At the B1WC level, tetragonal Mg<sub>2</sub>S<sub>4</sub>Sn (No. 121) (+1.2% isotropic strain within the (100) plane) shows a calculated lowest direct band-gap energy E<sub>dir</sub> of 3.581 eV. In experiments on unstrained Mg2S4Sn (orthorhombic, Pnma), the band gap is 2.05 eV (approximate).
According to r²SCAN, hexagonal GaN<sub>2</sub>Ti<sub>3</sub> (No. 194) (external pressure of 2.5 GPa) has a volume per atom of 11.6 Å^3/atom.
At the MACE-MPA-0 (machine-learned potential) level, monoclinic AgGaO<sub>8</sub>Se<sub>2</sub> (No. 12) (+3.6% uniaxial strain parallel to [001]) shows a volume per atom of 15.5 Å^3/atom.
According to GGA-PBEsol, tetragonal O<sub>6</sub>RuTaTi (No. 102) (-1% isotropic strain within the (001) plane) has an electronic DOS in a window of about ±0.4 eV centered on the Fermi energy of 0.349 states/eV per atom, a near-E<sub>F</sub> spin polarization of -48.89 %, a largest local spin magnetic moment μ<sub>spin</sub> of 0.741 Bohr magnetons, an energy difference ΔE with respect to the unstrained lattice of 2.644 meV per atom and an avg. in-plane stress (+ = tension) of -3.587 GPa.